{"compound": "orthorhombic Zr₂V₃W₄Mo", "space_group": "Cmm2, orthorhombic", "system": "+1% axial strain in the [010] direction", "method": "LAK", "calculated band gap [eV]": 0.00}
{"compound": "tetragonal ordered Sn₀.₅Ge₀.₅O", "space_group": "P4mm, tetragonal", "method": "PBEsol", "calculated band gap [eV]": 0.64}
{"compound": "orthorhombic MnFePtNi", "space_group": "Cmmm, orthorhombic", "system": "at a pressure of 4.5 GPa", "method": "r2SCAN", "calculated band gap [eV]": 0.00}
{"compound": "trigonal ScAlBN₃", "space_group": "P3m1, trigonal", "method": "HSE06", "calculated band gap [eV]": 3.44}
{"compound": "tetragonal Ba₂TiSnO₆", "space_group": "P4/mmm, tetragonal", "system": "ε_biax = +3% in the (110) plane, all other strains zero", "method": "PBEsol", "calculated band gap [eV]": 1.84}
{"compound": "monoclinic ordered Ti₀.₇₅Hf₀.₂₅O₂", "space_group": "Pm, monoclinic", "method": "PBEsol", "calculated band gap [eV]": 2.92}
{"compound": "orthorhombic HfZr₂Ni₃Al₃", "space_group": "Amm2, orthorhombic", "system": "ε_biax = +4.5% in the (001) plane, all other strains zero", "method": "PBE", "calculated band gap [eV]": 0.00}
{"compound": "zinc aluminate spinel", "space_group": "Fd3̄m, cubic", "system": "(001) plane strained biaxially by -3%", "method": "PBE", "calculated band gap [eV]": 4.02}